With HSE06, we obtain for a S dopant on an O site paired with a Ta dopant on a Hf site in m-hafnium oxide (charge -1, spin 1, on the O site with 3 Hf at a mean 2.08 Å, about C1 symmetry, nucleus: Hf with 6 O at 2.03 to 2.26 Å and 1 S at 2.53 Å, 3.49 Å from the atom with the most spin) (remark: hardly checked against measurements for such a metal; the isotropic part lacks core polarization) a ¹⁷⁷Hf principal hyperfine coupling constant (smallest in magnitude) of 16.0 MHz, an intermediate-magnitude principal value of the ¹⁷⁷Hf hyperfine tensor of 16.4 MHz and a ¹⁷⁷Hf A-tensor eigenvalue of largest magnitude of 17.5 MHz.